DFT results

## Cd$_{2}$HgZn$_{3}$Se$_{6}$ [#156]
MACE-MPA-0+D3(BJ) (machine-learned potential) results
bulk modulus: 53 GPa